First-principles data

1. niobium tungsten sulfide (NbWS4) [Cm], ultrathin sheet, 1 monolayer: rev-vdW-DF2 cleaving energy 0.44 J m⁻²
2. Sb6SSe2Te6 [Cm], ultrathin sheet, 2-layer stack: PBE+D3(BJ) cleaving energy 0.49 J m⁻²